Computed values

monoclinic hafnium(IV) oxide in P2_1/c, no. 14, N–N defect pair (N_O–N_O), charge state -1, total spin 1/2, O sites with CN = 4 (avg. O–Hf 2.20 Å) and CN = 4 (avg. 2.20 Å), point group ≈ Ci | HSE06 hybrid DFT (remark: this charge is never the stable one) | sum of Hf atomic spin populations: 0.04 electrons | sum of N atomic spin populations: 0.85 electrons | sum of O atomic spin populations: 0.10 electrons